Calculations on Hg4GeS6 (space group Cc) (-1.5% biaxial strain in the (001) plane) with PBE yield a cell parameter a of 12.49 Å, a unit-cell edge length b of 7.236 Å, a lattice parameter c of 12.84 Å, a crystal density of 6.479 g/cm^3, a nearest-neighbor distance averaged over all atoms of 2.406 Å and a minimum distance from Ge to its nearest neighbors of 2.209 Å. When unstrained Hg4GeS6 (low-temperature monoclinic, Cc) is measured, the density is 6.9 g/cm³.
Calculations on Al2YLaO6 (space group I-42m) with PBEsol yield a cell parameter a of 5.258 Å, a lattice parameter c of 7.538 Å, a crystal density of 6.021 g/cm^3 and a nearest-neighbor distance averaged over all atoms of 1.993 Å.
Calculations on Co3Pd (space group P-3m1) (-3% uniaxial strain along [0001]) with PBEsol yield a cell parameter a of 2.582 Å, a lattice parameter c of 31.70 Å, a crystal density of 10.28 g/cm^3, a nearest-neighbor distance averaged over all atoms of 2.450 Å, a minimum distance from Co to its nearest neighbors of 2.379 Å and a maximum distance from Co to its first-shell neighbors of 2.582 Å.
Calculations on BiKO2 (space group R-3m) with PBEsol yield a cell parameter a of 3.575 Å, a lattice parameter c of 18.64 Å, a crystal density of 6.765 g/cm^3 and a nearest-neighbor distance averaged over all atoms of 2.510 Å.